First-principles data

WMo9Ge4Si2 in P1, Sn substituting for Si (next to 10 Mo), 1 in 4 by HSE -> electronic density of states near the Fermi level (within about 0.4 eV) 0.468 states/eV per atom
LaNiAgSi2 in P4/nmm by r²SCAN+rVV10 -> calculated band gap E_g 0.00 eV
orthorhombic Co3Pt3Ni2 in Immm, (0 1 0) surface plane, 9.3 Å thick by r²SCAN -> calculated band gap E_g 0.00 eV
tetragonal Co2NiAl5 in I4mm, (1 0 0) surface plane, 4.0 Å thick by v2-sregTM -> electronic density of states near the Fermi level (within about 0.2 eV) 0.642 states/eV per atom
monoclinic Ni5O8 in C2/m, (1 0 0) surface plane, 4.5 Å thick by r²SCAN (remark: not the ground state) -> surface formation energy 0.75 J m-2
monoclinic Ti3SiGe5 in C2 by r²SCAN -> electronic density of states near the Fermi level (within about 0.4 eV) 0.414 states/eV per atom, energy relative to the composition-weighted average of TiSi2 and TiGe2 in their P6222 forms 11.79 meV per atom
NiAs-type CoSb in P63/mmc, (11-20) surface plane, 7.6 Å thick by LDA -> electronic density of states near the Fermi level (within about 0.4 eV) 1.291 states/eV per atom
MgO in P63mc, (11-20) surface, 4.9 Å film by SCAN (remark: doubtful: it includes the strain energy of another functional's geometry) -> surface formation energy 1.57 J m-2 [experiment: MgO (Fm-3m): surface energy 1.2 J/m² (298 K)]